Simulation summary

the RPA on formation and cohesion (on PBEsol's orbitals) predicts that ZnCuMg (Imma) has a cohesive energy in the random-phase approximation of 2.09 eV atom⁻¹ and a RPA energy of formation ΔE_f of -0.20 eV atom⁻¹.
the RPA on formation and cohesion (on PBEsol's orbitals) gives Be2PN3 (Cc) a cohesive energy in the random-phase approximation of 5.11 eV atom⁻¹ and a RPA energy of formation ΔE_f of -1.07 eV atom⁻¹.
the RPA on formation and cohesion (on PBEsol's orbitals) gives Rh2As (Pnma) a cohesive energy in the random-phase approximation of 4.96 eV atom⁻¹.
Experiment gives TiN (Fm-3m) a cohesive energy of 6.7 eV per atom (rock-salt). the RPA on formation and cohesion (on PBEsol's orbitals) gives rocksalt titanium(III) nitride a cohesive energy in the random-phase approximation of 6.33 eV atom⁻¹.
As measured, TlK (Cmce) has a formation enthalpy of -13.5 kcal/mol, or -0.293 eV/atom (298 K). the RPA on formation and cohesion (on PBEsol's orbitals) gives TlK (P6₃/mmc) a cohesive energy in the random-phase approximation of 1.54 eV atom⁻¹ and a RPA energy of formation ΔE_f of -0.05 eV atom⁻¹.
the RPA on formation and cohesion (on PBEsol's orbitals) gives Al₂Sr (Imma) a cohesive energy in the random-phase approximation of 2.96 eV atom⁻¹ and a RPA energy of formation ΔE_f of -0.32 eV atom⁻¹.
the RPA on formation and cohesion (on PBEsol's orbitals) gives LiSiB (F-43m) a cohesive energy in the random-phase approximation of 3.95 eV atom⁻¹ and a RPA energy of formation ΔE_f of -0.18 eV atom⁻¹.
the RPA on formation and cohesion (on PBEsol's orbitals) gives Ga₃Ti₂ (P4/m) a cohesive energy in the random-phase approximation of 3.83 eV atom⁻¹.
the RPA on formation and cohesion (on PBEsol's orbitals) gives CaRh6As4 (P-6m2) a cohesive energy in the random-phase approximation of 4.79 eV atom⁻¹.
the RPA on formation and cohesion (on PBEsol's orbitals) predicts that Li4In (R-3m) has a cohesive energy in the random-phase approximation of 1.86 eV atom⁻¹.
the RPA on formation and cohesion (on PBEsol's orbitals) gives BiAgNa (P-6m2) a cohesive energy in the random-phase approximation of 2.28 eV atom⁻¹ and a RPA energy of formation ΔE_f of -0.21 eV atom⁻¹.
the RPA on formation and cohesion (on PBE's orbitals) gives AlBaH₅ (Pna2₁) a cohesive energy in the random-phase approximation of 2.82 eV atom⁻¹ and a RPA energy of formation ΔE_f of -0.42 eV atom⁻¹.
the RPA on formation and cohesion (on PBE's orbitals) gives trisodium nitride (P6/mmm) a cohesive energy in the random-phase approximation of 1.76 eV atom⁻¹ and a RPA energy of formation ΔE_f of 0.21 eV atom⁻¹.
the RPA on formation and cohesion (on PBEsol's orbitals) predicts that LiB3 (P4/mbm) has a cohesive energy in the random-phase approximation of 4.74 eV atom⁻¹ and a RPA energy of formation ΔE_f of -0.25 eV atom⁻¹.
the RPA on formation and cohesion (on PBEsol's orbitals) predicts that ScCuSi (P-62m) has a cohesive energy in the random-phase approximation of 4.39 eV atom⁻¹ and a RPA energy of formation ΔE_f of -0.66 eV atom⁻¹.
the RPA on formation and cohesion (on PBEsol's orbitals) gives SnRh (P6₃/mmc) a cohesive energy in the random-phase approximation of 4.76 eV atom⁻¹.
the RPA on formation and cohesion (on PBEsol's orbitals) predicts that LiCuAu2 (P4/mmm) has a cohesive energy in the random-phase approximation of 3.08 eV atom⁻¹ and a RPA energy of formation ΔE_f of -0.30 eV atom⁻¹.
the RPA on formation and cohesion (on PBEsol's orbitals) predicts that diruthenium phosphide (Pnma) has a cohesive energy in the random-phase approximation of 5.83 eV atom⁻¹ and a RPA energy of formation ΔE_f of -0.38 eV atom⁻¹.
the RPA on formation and cohesion (on PBEsol's orbitals) predicts that cubic spinel zinc aluminum sulfide has a cohesive energy in the random-phase approximation of 3.86 eV atom⁻¹ and a RPA energy of formation ΔE_f of -1.26 eV atom⁻¹.
In the lab, Cr5B3 (I4/mcm) shows a formation enthalpy of -248.9 kJ/mol (tetragonal, 298 K). the RPA on formation and cohesion (on PBEsol's orbitals) predicts that Cr₅B₃ (I4/mcm) has a cohesive energy in the random-phase approximation of 4.79 eV atom⁻¹ and a RPA energy of formation ΔE_f of -0.41 eV atom⁻¹.
the RPA on formation and cohesion (on PBEsol's orbitals) predicts that VAs2 (C2/m) has a cohesive energy in the random-phase approximation of 4.03 eV atom⁻¹.
the RPA on formation and cohesion (on PBEsol's orbitals) gives Sr₂AsF (Pmmn) a cohesive energy in the random-phase approximation of 3.90 eV atom⁻¹.
the RPA on formation and cohesion (on PBEsol's orbitals) predicts that Ca₂AsF (Pmmn) has a cohesive energy in the random-phase approximation of 3.91 eV atom⁻¹.
the RPA on formation and cohesion (on PBEsol's orbitals) predicts that Ti2GeC MAX phase (P63/mmc) has a cohesive energy in the random-phase approximation of 5.68 eV atom⁻¹.